[PET-OMat-S (machine-learned potential)] monoclinic CrMo2NbN4 (P2/m, No. 10): K0 = 302 GPa